First-principles data

Calculations on Al on Si's site next to interstitial K in alpha-quartz SiO2 (P3221) (charge +1, spin 1/2, about C1 symmetry, nucleus: K with 8 O at 2.42 to 3.09 Å, part of the defect, 3.24 Å from the atom with the most spin) with r2SCAN on HSE06 geometries (remark: HSE06, which gave the structure, may spread the hole too far) yield a C<sub>Q</sub>(³⁹K) of -5.97 MHz and a spin-up minus spin-down electron count in the atom's Voronoi cell of -0.001 electrons.